Calculated properties

According to PBEsol, LaCuAl3 [I4mm] has a shear modulus of 56 GPa and a Young's modulus of 139 GPa.
At the r2SCAN level, VNiPt2 [I4/mmm, no. 139] shows a shear modulus of 125 GPa and a Young's modulus of 319 GPa.
According to r2SCAN, NiAl2O4 [I-42d, no. 122] has a shear modulus of 118 GPa and a Young's modulus of 302 GPa.
According to r2SCAN, K3Ir2O6F3 [R-3c] has a shear modulus of 16 GPa and a Young's modulus of 42 GPa.
When TiO2 (phase not stated) is measured, the shear modulus is 115 GPa and the Young's modulus is 283 GPa (298 K, isotropic average from single-crystal elastic constants). At the r2SCAN+U level, TiO2-II [Pbcn, no. 60] shows a shear modulus of 98 GPa and a Young's modulus of 258 GPa.
According to r2SCAN+rVV10, Li2SrF4 [I-4, no. 82] has a shear modulus of 24 GPa and a Young's modulus of 63 GPa.
At the r2SCAN+U level, Li2Ni5MnO8 [Cmcm, no. 63] shows a shear modulus of 95 GPa and a Young's modulus of 240 GPa.
At the r2SCAN level, CrNi8Si2 [Immm, no. 71] shows a shear modulus of 89 GPa and a Young's modulus of 232 GPa.
According to r2SCAN, Mn4PdPt3 [I4/mmm, no. 139] has a shear modulus of 90 GPa and a Young's modulus of 230 GPa.
According to r2SCAN+U, V6(PO4)4(OH)3F [P1, no. 1] has a shear modulus of 63 GPa and a Young's modulus of 159 GPa.
At the r2SCAN level, Mn2HgGa [P4/mmm, no. 123] shows a shear modulus of 39 GPa and a Young's modulus of 102 GPa.
At the PBEsol level, ScCo6In4Ga2 [P6/mmm, no. 191] shows a shear modulus of 28 GPa and a Young's modulus of 80 GPa.
At the r2SCAN level, Ba2CoAs2 [Ibam, no. 72] shows a shear modulus of 19 GPa and a Young's modulus of 50 GPa.
At the r2SCAN level, Mn2CuAl [C2/m, no. 12] shows a shear modulus of 59 GPa and a Young's modulus of 150 GPa.
At the r2SCAN+rVV10 level, RbLiAg2Cl4 [I222, no. 23] shows a shear modulus of 9 GPa and a Young's modulus of 25 GPa.
According to r2SCAN+rVV10, RbNaLiMn3P3 [P4mm, no. 99] has a shear modulus of 28 GPa and a Young's modulus of 68 GPa.
At the r2SCAN+U level, Ni2VO3(AsO4) [Cc, no. 9] shows a shear modulus of 36 GPa and a Young's modulus of 95 GPa.
According to PBEsol, Fe3Ni2Si3 [P6_3/mcm, no. 193] has a shear modulus of 90 GPa and a Young's modulus of 236 GPa.
At the r2SCAN level, TaNb3Be4B4 [P4_2cm, no. 101] shows a shear modulus of 226 GPa and a Young's modulus of 515 GPa.
According to r2SCAN, chalcopyrite InAlAs2 [I-42d, no. 122] has a shear modulus of 36 GPa and a Young's modulus of 92 GPa.
According to r2SCAN, BeCN2 [Pnma, no. 62] has a shear modulus of 92 GPa and a Young's modulus of 238 GPa.
According to r2SCAN, Mn3InC [Pm-3m, no. 221] has a shear modulus of 69 GPa and a Young's modulus of 172 GPa.
At the r2SCAN level, YPt [Pm-3m, no. 221] shows a shear modulus of 41 GPa and a Young's modulus of 111 GPa.
At the r2SCAN+rVV10 level, MgSn2Sb2 [Cmc21] shows a shear modulus of 15 GPa and a Young's modulus of 39 GPa.
At the r2SCAN+rVV10 level, Rb2PbAc6SnTe6 [Fm-3m, no. 225] shows a shear modulus of 25 GPa and a Young's modulus of 64 GPa.
At the r2SCAN+U level, Fe4In2O9 [R-3c, no. 167] shows a shear modulus of 75 GPa and a Young's modulus of 198 GPa.
At the r2SCAN level, MnAlOsO6 [P-421m] shows a shear modulus of 121 GPa and a Young's modulus of 311 GPa.
At the r2SCAN level, Ti4MnInGa2 [Pmmm, no. 47] shows a shear modulus of 51.4 GPa and a Young's modulus of 132 GPa.
According to r2SCAN, YBeSiBO6 [P-1] has a shear modulus of 112 GPa and a Young's modulus of 271 GPa.
At the r2SCAN level, Li8Ti5Mn3Co8Ge8 [I-43m] shows a shear modulus of 87 GPa and a Young's modulus of 215 GPa.
According to r2SCAN, Rb3Y2(AsO4)3 [C2/c] has a shear modulus of 35 GPa and a Young's modulus of 88 GPa.
According to r2SCAN, La7Zr5Os3O28 [R-3m, no. 166] has a shear modulus of 84 GPa and a Young's modulus of 213 GPa.